At the r²SCAN-D4//ωB97X-D3(BJ) level, the gas-phase ion-pair formation e⁻ + AlMe3(SMe2) → AlMe3⁻ + Me2S⁺ + e⁻ (remark: not checked against measurements) shows a 0 K thermochemical threshold energy of 9.09 eV.

At the B2GP-PLYP-D3(BJ)//ωB97X-D3(BJ) level, the O⁻ + ZrH⁺ ion-pair channel of gas-phase Zr(O)H under electron impact (remark: not checked against measurements) shows a 0 K thermochemical threshold energy of 13.29 eV.

At the ωB97M-V//ωB97X-D3(BJ) level, the gas-phase ion-pair formation e⁻ + ZnEt2(thf) → ZnEt(thf)⁺ + C2H5⁻ + e⁻ (thf: tetrahydrofuran) (remark: not checked against measurements) shows a 0 K thermochemical threshold energy of 8.02 eV.

At the B2GP-PLYP-D3(BJ)//ωB97X-D3(BJ) level, the gas-phase dissociative electron attachment e⁻ + Hf(NMe2)2(OMe) → Hf(NMe2)2 + OCH3⁻ (remark: not checked against measurements) shows a 0 K thermochemical threshold energy of 3.50 eV.

At the ωB97M-V//ωB97X-D3(BJ) level, the gas-phase dissociative electron attachment e⁻ + CH2FCH=CH2 → C2H3 + CH2F⁻ (parent molecule: 3-fluoropropene) (remark: not checked against measurements) shows a 0 K thermochemical threshold energy of 4.13 eV.

At the B2GP-PLYP-D3(BJ)//ωB97X-D3(BJ) level, the gas-phase electron-impact dissociative ionization e + GaOCl → GaO⁺ + Cl + 2e (remark: not checked against measurements) shows a 0 K thermochemical threshold energy of 13.72 eV.

According to CCSD(T)//ωB97X-D3(BJ), dissociative ionization of gaseous CF3CN to CF3⁺ + CN + 2e⁻ by electron impact (parent molecule: trifluoroacetonitrile) has a 0 K thermochemical threshold energy of 13.85 eV.

At the r²SCAN-D4//ωB97X-D3(BJ) level, dissociative ionization of gaseous MoF5(OH) to MoF5⁺ + OH + 2e⁻ by electron impact (remark: not checked against measurements) shows a 0 K thermochemical threshold energy of 12.84 eV.

According to CCSD(T)//ωB97X-D3(BJ), the gas-phase dissociative electron attachment e⁻ + GaFCl2 → GaCl2⁻ + F (remark: not checked against measurements) has a 0 K thermochemical threshold energy of 2.19 eV.

At the ωB97M-V//ωB97X-D3(BJ) level, the gas-phase dissociative electron attachment e⁻ + ReF6 → ReF5 + F⁻ (remark: not checked against measurements) shows a 0 K thermochemical threshold energy of 0.50 eV.

According to CCSD(T)//ωB97X-D3(BJ), the appearance of F⁺ from gaseous CF3Cl under electron impact (co-products: CF2Cl + 2 e⁻) has a 0 K thermochemical threshold energy of 22.57 eV.

According to CCSD(T)//ωB97X-D3(BJ), the gas-phase dissociative ionization e⁻ + SnMe2(vinyl) → SnMe(vinyl) + CH3⁺ + 2 e⁻ (remark: not checked against measurements) has a 0 K thermochemical threshold energy of 11.39 eV.

According to B2GP-PLYP-D3(BJ)//ωB97X-D3(BJ), the gas-phase dissociative ionization e⁻ + WOF → WF + O⁺ + 2 e⁻ (remark: not checked against measurements) has a 0 K thermochemical threshold energy of 21.61 eV.

At the CCSD(T)//ωB97X-D3(BJ) level, the gas-phase dissociative electron attachment e⁻ + AlMe(OMe) → AlMe + OCH3⁻ (remark: not checked against measurements) shows a 0 K thermochemical threshold energy of 1.84 eV.

According to ωB97M-V//ωB97X-D3(BJ), the gas-phase dissociative ionization e⁻ + YCl3(C2H4) → YCl2(C2H4)⁺ + Cl + 2 e⁻ (remark: not checked against measurements) has a 0 K thermochemical threshold energy of 11.41 eV.

According to r²SCAN-D4//ωB97X-D3(BJ), the gas-phase dissociative ionization e⁻ + Ga(NMe2)3 → Ga(NMe2)2 + NMe2⁺ + 2 e⁻ (remark: not checked against measurements; a ground state's spin is unsure; the ion is taken intact, though it has a lower isomer) has a 0 K thermochemical threshold energy of 11.45 eV.